tetragonal Ti₁₂NiZn₃ in No. 123 by r²SCAN => n(Ti 3d) per atom summed over filled states 3.0, DOS-weighted average of E − E_F over occupied Ti 3d states -1.21 eV, n(Ni 3d) per atom summed over filled states 8.7, DOS-weighted average of E − E_F over occupied Ni 3d states -2.10 eV, n(Zn 3d) per atom summed over filled states 9.9, DOS-weighted average of E − E_F over occupied Zn 3d states -6.96 eV
monoclinic Mg₈Pd₂Ag in No. 8 by r²SCAN => first-neighbor distance r(Mg–Pd) 2.67 Å, first-neighbor distance r(Mg–Ag) 2.77 Å
pyrite-type OsS₂ in No. 205 by r2SCAN shifted to the HSE06 gap => absorption coefficient at 589 nm from direct transitions 1.3 per μm, ideal PCE at 0.5 μm absorber thickness (direct transitions only) 10.2 %
monoclinic (NH₄)₂InF₅ in No. 15 by r2SCAN+rVV10 => first-neighbor distance r(N–H) 1.03 Å, first-neighbor distance r(H–F) 1.71 Å, first-neighbor distance r(In–F) 2.06 Å